Compound	Case	Method	Remark	Result
non-crystalline Ga2O3	Ga atom (bonded to 5 O; to 4 O without the defect; 3.72 Å from the defect) at an O vacancy holding one H (charge +1; as H on metal; the missing O was bonded to 3 Ga; nearest metals Ga at 1.7 Å, Ga at 2.1 Å, Ga at 2.3 Å, Ga at 3.3 Å and Ga at 3.3 Å)	HSE06 on r2SCAN geometries	such values missed their lab check; a learned potential made the glass	quadrupole coupling C_Q of ⁷¹Ga -18.6 MHz
a-In-Ga-O (cation ratio In:Ga = 1:2)	Ga atom (bonded to 4 O; 3.27 Å from the defect) at interstitial H (charge -1; as H on metal; nearest metals Ga at 1.5 Å, Ga at 1.9 Å, Ga at 2.8 Å, In at 3.0 Å and Ga at 3.1 Å)	LAK on r2SCAN geometries	such values missed their lab check; a learned potential made the glass; usually not the lowest form at this charge; the sign means little, as η is near 1	quadrupole coupling C_Q of ⁷¹Ga -11.5 MHz
a-In-Ga-O (cation ratio In:Ga = 1:5)	Ga atom (bonded to 5 O at 1.87 to 2.08 Å), defect-free, quenched sample 5	LAK on r2SCAN geometries	such values missed their lab check; a learned potential made the glass; the sign means little, as η is near 1	quadrupole coupling C_Q of ⁷¹Ga 5.3 MHz
amorphous Ga-Zn oxide (Ga:Zn = 2:1)	Ga atom (bonded to 4 O; 3.52 Å from the defect) at an O vacancy (charge +2; the missing O was bonded to 2 Ga and 2 Zn; nearest metals Ga at 2.2 Å, Zn at 2.4 Å, Ga at 2.4 Å, Zn at 2.7 Å and Zn at 2.8 Å)	LAK on r2SCAN geometries	such values missed their lab check; a learned potential made the glass	quadrupole coupling C_Q of ⁷¹Ga -11.8 MHz
amorphous mixed oxide of indium, gallium and zinc in the atomic proportions 1:2:1	Ga atom (bonded to 5 O; 2.53 Å from the defect) at interstitial H (charge +1; as a hydroxyl; nearest metals Ga at 2.4 Å, Ga at 2.5 Å, Zn at 2.9 Å, In at 3.1 Å and Ga at 3.2 Å)	r2SCAN	such values missed their lab check; a learned potential made the glass	quadrupole coupling C_Q of ⁷¹Ga -24.1 MHz; field-gradient asymmetry η 0.66
a-Ga-Zn-O (cation ratio Ga:Zn = 5:1)	Ga atom (bonded to 5 O; to 6 O without the defect; 3.43 Å from the defect) at interstitial H (charge +1; as a hydroxyl; nearest metals Ga at 2.3 Å, Ga at 2.4 Å, Ga at 2.7 Å, Ga at 2.9 Å and Ga at 3.0 Å)	r2SCAN	such values missed their lab check; a learned potential made the glass	quadrupole coupling C_Q of ⁷¹Ga 17.2 MHz; field-gradient asymmetry η 0.45
amorphous In-Ga-Zn oxide (In:Ga:Zn = 1:4:1)	Ga atom (bonded to 5 O; 2.49 Å from the defect) at interstitial H (charge -1; as a hydroxyl; nearest metals Ga at 2.5 Å, Zn at 2.7 Å, In at 2.7 Å, Ga at 3.0 Å and In at 3.0 Å)	LAK on r2SCAN geometries	such values missed their lab check; a learned potential made the glass; it may ionize in a larger cell; metals trap two of the electrons, and in HSE06 such forms are almost never as stable as charge +1; includes a lasting rearrangement of the glass	quadrupole coupling C_Q of ⁷¹Ga 14.9 MHz
amorphous mixed oxide of indium, gallium and zinc in the atomic proportions 2:1:2	Ga atom (bonded to 4 O at 1.82 to 1.86 Å), defect-free, quenched sample 7	r2SCAN with semicore states	such values missed their lab check; a learned potential made the glass	quadrupole coupling C_Q of ⁷¹Ga -10.7 MHz